With HSE06 on r²SCAN geometries, we obtain for an H atom (neighbours In at 1.99 Å (which has 4 O), In at 2.00 Å (5 O); nearest O at 2.48 and 2.65 Å) at interstitial H (charge -1; as H on metal; nearest metals In at 2.0 Å, In at 2.0 Å, Zn at 2.4 Å, Zn at 2.9 Å and In at 3.1 Å) in amorphous InGaZnO4 of low density (5.53 g/cm³) (remark: such values missed their lab check, which had only other elements; a learned potential made the glass; usually not the lowest form at this charge) a ²H quadrupole coupling constant C_Q of 0.029 MHz and an electric field gradient asymmetry parameter of 0.83.